DFT results

compound, system, functional, remark, "ΔEa vs Ir self-diffusion, vacancy hop (barrier difference − binding) [eV]"
P on Ir's site in amorphous Ir45Ta55, mean over sites, PBEsol on r2SCAN geometries, the same calculation in r2SCAN missed its lab check; a learned potential made the glass; only 1 site gave a value; sites were chosen for an easy hop of the host's atom, -1.46